DFT results

With r2SCAN+rVV10 on rescaled rev-vdW-DF2 geometries, we obtain for substitutional W at the Zr site 4.6 Å below the Si-terminated ZrSi₂(021) surface (axes c < a < b) (remark: the same calculation in rev-vdW-DF2 missed its lab check on pure metals) a substitutional formation energy E_form (W supplied by solid tungsten, Zr removed to solid zirconium) of 2.56 eV.

Calculations on Si in place of one Ta atom 4.6 Å below the Ta(110) surface with r2SCAN+rVV10 on rescaled rev-vdW-DF2 geometries (remark: the same calculation in rev-vdW-DF2 missed its lab check on pure metals) yield a substitutional formation energy E_form (Si supplied by solid silicon, Ta removed to solid tantalum) of -0.63 eV.

Calculations on As in place of one Si atom 2.1 Å below the Ru/Si-terminated CsCl-type RuSi(110) surface with r2SCAN+rVV10 on rescaled rev-vdW-DF2 geometries (remark: the same calculation in rev-vdW-DF2 missed its lab check on pure metals) yield a ΔE_sub (As from AsH₃(g) − 3/2 H₂(g), Si to Si(s)) of 1.06 eV and an E_segr from a like site at 4.2 Å depth to this site (negative if exothermic) of 0.06 eV.

With rev-vdW-DF2, we obtain for Al/Ir-terminated IrAl(110) with one Ir atom 0.3 Å below the surface replaced by Sb (antimony relaxes away from the ideal site) (remark: this method missed its lab check on pure metals) a ΔE_sub (Sb from SbH₃(g) − 3/2 H₂(g), Ir to Ir(s)) of -0.72 eV and an E_segr from a like site at 4.4 Å depth to this site (negative if exothermic) of -3.95 eV.

Calculations on substitutional Ti at a site 4.5 Å below the Pd(111) surface with RPBE on rescaled rev-vdW-DF2 geometries (remark: the same calculation in rev-vdW-DF2 missed its lab check on pure metals) yield a substitutional formation energy E_form (Ti supplied by solid titanium, Pd removed to solid palladium) of -3.23 eV.

Calculations on substitutional N at a site 1.4 Å below the Mo(100) surface (nitrogen relaxes away from the ideal site) with BEEF-vdW on rescaled rev-vdW-DF2 geometries (remark: the same calculation in rev-vdW-DF2 missed its lab check on pure metals; metastable, as a structure with a displaced host atom lies lower) yield a ΔE_sub (N from NH₃(g) − 3/2 H₂(g), Mo to Mo(s)) of 0.69 eV and an E_segr from a like site at 4.6 Å depth to this site (negative if exothermic) of -1.96 eV.

With RPBE on rescaled rev-vdW-DF2 geometries, we obtain for C in place of one Rh atom 1.2 Å below the Rh(110) surface (C relaxes off the site) (remark: the same calculation in rev-vdW-DF2 missed its lab check on pure metals) an energy cost of replacing one rhodium atom by carbon, relative to gaseous CH₄ less 2 H₂ and to solid rhodium of 2.56 eV and an E_segr from a like site at 5.2 Å depth to this site (negative if exothermic) of -0.86 eV.

Calculations on substitutional W on one Si site 1.5 Å below the Si-terminated CoSi₂(111) surface with BEEF-vdW on rescaled rev-vdW-DF2 geometries (remark: the same calculation in rev-vdW-DF2 missed its lab check on pure metals; the thin clean slab is slightly more stable with its upper planes slid) yield a substitutional formation energy E_form (W supplied by solid tungsten, Si removed to solid silicon) of 1.09 eV and an E_segr from a like site at 6.1 Å depth to this site (negative if exothermic) of 0.18 eV.

Calculations on substitutional Ge at the Nb site 4.1 Å below the Si-terminated NbSi₂(101̄2) surface with r2SCAN+rVV10 on rescaled rev-vdW-DF2 geometries (remark: the same calculation in rev-vdW-DF2 missed its lab check on pure metals) yield a substitutional formation energy E_form (Ge supplied by solid germanium, Nb removed to solid niobium) of 4.78 eV.

Calculations on Hf in place of one Al atom in the top plane of the Al-terminated θ-CuAl2(001) surface with rev-vdW-DF2 (remark: this method missed its lab check on pure metals; run without spin, though it may be magnetic) yield a substitutional formation energy E_form (Hf supplied by solid hafnium, Al removed to solid aluminum) of 0.29 eV and an E_segr from a like site at 4.7 Å depth to this site (negative if exothermic) of 0.61 eV.

Calculations on Al in place of one Si atom 0.7 Å below the Si/Ti-terminated TiSi(210) surface (axes b < c < a) with RPBE on rescaled rev-vdW-DF2 geometries (remark: the same calculation in rev-vdW-DF2 missed its lab check on pure metals) yield a substitutional formation energy E_form (Al supplied by solid aluminum, Si removed to solid silicon) of 1.00 eV and an E_segr from a like site at 5.0 Å depth to this site (negative if exothermic) of 0.11 eV.

Calculations on substitutional Mg at a site 4.6 Å below the Nb(110) surface with BEEF-vdW on rescaled rev-vdW-DF2 geometries (remark: the same calculation in rev-vdW-DF2 missed its lab check on pure metals) yield a substitutional formation energy E_form (Mg supplied by solid magnesium, Nb removed to solid niobium) of 0.81 eV.

With RPBE on rescaled rev-vdW-DF2 geometries, we obtain for Ru in place of one Rh atom 0.8 Å below the Si-terminated MnP-type RhSi(011) surface (axes b < a < c) (remark: the same calculation in rev-vdW-DF2 missed its lab check on pure metals) a substitutional formation energy E_form (Ru supplied by solid ruthenium, Rh removed to solid rhodium) of 0.77 eV and an E_segr from a like site at 3.3 Å depth to this site (negative if exothermic) of 0.19 eV.

With rev-vdW-DF2, we obtain for Ga substituting for one Mo atom at a depth of 1.2 Å in Si-terminated hexagonal MoSi₂(101̄1) (gallium relaxes away from the ideal site) (remark: this method missed its lab check on pure metals) a ΔE_sub (Ga from GaH₃(g) − 3/2 H₂(g), Mo to Mo(s)) of 0.02 eV and an E_segr from a like site at 4.6 Å depth to this site (negative if exothermic) of -2.33 eV.

Calculations on the Ti₅Si₃(0001) slab with one B atom substituted at the Si site 5.1 Å below its Si/Ti-terminated surface with r2SCAN+rVV10 on rescaled rev-vdW-DF2 geometries (remark: the same calculation in rev-vdW-DF2 missed its lab check on pure metals; the slab may have a lower magnetic state) yield a ΔE_sub (B from BH₃(g) − 3/2 H₂(g), Si to Si(s)) of 0.23 eV.

With RPBE on rescaled rev-vdW-DF2 geometries, we obtain for Cl in place of one Ru atom 3.0 Å below the Ru(10-10) surface (remark: the same calculation in rev-vdW-DF2 missed its lab check on pure metals) a Cl-for-Ru substitutional energy with μ(Cl) = E(HCl, gas) − ½E(H₂, gas) and μ(Ru) = E(solid Ru) per atom of 4.94 eV and an E_segr from a like site at 4.6 Å depth to this site (negative if exothermic) of 0.03 eV.